DFT results

Within r²SCAN, tetragonal ordered Sr0.5Ca1.5Pb (space group I-42d) is found to have a density of 4.51 g/cm3, an energy relative to competing phases of 51 meV/atom and a cohesive energy E_c of 2.97 eV per atom. orthorhombic Sr2(BH4)3Br (space group Cmcm) was studied in r²SCAN, where its V/N equals 12.5 Å3/atom.